DFT results

With HSE06 ΔSCF on r²SCAN+rVV10 geometries, we obtain for a surface Si atom (bonded to 3 Si, and to Cl of the adsorbate; 0.3 Å below the adsorbate-free surface's top heavy atom; one of 2 alike) beside reacted PCl3 (split into P (on Si) and 3 × Cl (on Si)) on clean (100) surface of silicon with p(2×2) ordering of buckled dimers (adsorbed at an areal density of 0.85/nm²) (remark: its lab check passed, but had no case like this; other products may be lower) a binding energy Eb of the silicon 2p3/2 level with respect to the vacuum level of the surface without adsorbates (calibrated to one measured line) of 105.15 eV and a Si 2p3/2 binding energy shift relative to the substrate peak of 0.86 eV.